Compound	Case	Theory	Remark	Free-surface segregation energy, ΔE_seg^FS, relative to substitutional solute in bulk Cu, with the solute where cleavage leaves it (negative = segregation favored) [eV]
Zn at the fcc Cu Σ13 (320)[001] symmetric tilt boundary	one solute atom per 0.69 nm²	r2SCAN	not checked against measurements	-0.31